DFT results

Formula; Case; Theory; Result
first transition state in the aqueous cleavage of the Ge-Ge bond of GeH(OH)2-GeH3 (a cluster model of germanium) by water (helped by H3PO4); "3 further explicit waters, etchant at 1 mol/L, direct path with no adduct; at this point: Ge-O forms, Ge-Ge breaks and H transfer"; ωB97M-V/SMD//B3LYP-D4; "Ge-Ge Wiberg bond order (bond to the leaving group) 0.18; intrinsic atomic orbital charge on the central Ge 1.45 e; intrinsic atomic orbital charge on the leaving Ge -0.37 e; Ge-O Wiberg bond order (forming bond) 0.70"
first transition state in the aqueous cleavage of the Ge-Ge bond of Ge(OH)2F-GeH3 (a cluster model of germanium) by HF; "3 further explicit waters, etchant at 1 mol/L, associative path; at this point: Ge-F forms and 2 H transfers"; ωB97M-V/SMD//B3LYP-D4; "Ge-Ge Wiberg bond order (bond to the leaving group) 0.92; intrinsic atomic orbital charge on the central Ge 1.37 e; intrinsic atomic orbital charge on the leaving Ge 0.30 e; Ge-F Wiberg bond order (forming bond) 0.24"
transition state in the aqueous cleavage of the Ge-Ge bond of GeH2-Ge on an edge of a ten-atom cage cut from germanium and capped with H, as on a (100) face (a cluster model of germanium) by HF; "3 further explicit waters, etchant at 1 mol/L, direct path with no adduct; at this point: Ge-F forms, Ge-Ge breaks and 4 H transfers"; ωB97M-V/SMD//B3LYP-D4; "Ge-Ge Wiberg bond order (bond to the leaving group) 0.09; intrinsic atomic orbital charge on the central Ge 0.69 e; intrinsic atomic orbital charge on the leaving Ge -0.23 e; Ge-F Wiberg bond order (forming bond) 0.52"
transition state in the aqueous cleavage of the Ge-Ge bond of Ge(GeH3)3-GeH3 (a cluster model of germanium) by acid hydrolysis with H3O⁺; "3 further explicit waters, etchant at 1 mol/L, direct path with no adduct; at this point: Ge-O forms, Ge-Ge breaks and 2 H transfers"; ωB97M-V/SMD//B3LYP-D4; "Ge-Ge Wiberg bond order (bond to the leaving group) 0.51; intrinsic atomic orbital charge on the central Ge 0.00 e; intrinsic atomic orbital charge on the leaving Ge 0.42 e"
first intermediate in the aqueous cleavage of the Ge-Ge bond of Ge(OH)3-GeH3 (a cluster model of germanium) by water (helped by NH3); "3 further explicit waters, etchant at 1 mol/L, associative path; at this point: adduct"; ωB97M-V/SMD//B3LYP-D4; "Ge-Ge Wiberg bond order (bond to the leaving group) 0.88; intrinsic atomic orbital charge on the central Ge 1.34 e; intrinsic atomic orbital charge on the leaving Ge 0.20 e"
first intermediate in the aqueous cleavage of the Ge-Ge bond of Ge(OH)2-Ge on an edge of a ten-atom cage cut from germanium and capped with H, as on a (100) face (a cluster model of germanium) by F⁻; "3 further explicit waters, etchant at 1 mol/L, associative path; at this point: adduct"; ωB97M-V/SMD//B3LYP-D4; "Ge-Ge Wiberg bond order (bond to the leaving group) 0.91; intrinsic atomic orbital charge on the central Ge 0.98 e; intrinsic atomic orbital charge on the leaving Ge 0.02 e; Ge-F Wiberg bond order (new bond) 0.27"
first intermediate in the aqueous cleavage of the Ge-Ge bond of GeH(OH)2-GeH3 (a cluster model of germanium) by HF with H3O⁺; "3 further explicit waters, etchant at 1 mol/L, its parts already together, associative path; at this point: adduct"; ωB97M-V/SMD//B3LYP-D4; "Ge-Ge Wiberg bond order (bond to the leaving group) 0.94; intrinsic atomic orbital charge on the central Ge 1.05 e; intrinsic atomic orbital charge on the leaving Ge 0.26 e; Ge-F Wiberg bond order (new bond) 0.26"